Formula  Space group  Functional  Remark  Highest-frequency Γ mode without LO–TO splitting [1/cm]
orthorhombic Sr$_{2}$AuHg$_{3}$ intermetallic  Imm2  MACE-MPA-0 (machine-learned potential)  without LO-TO splitting  116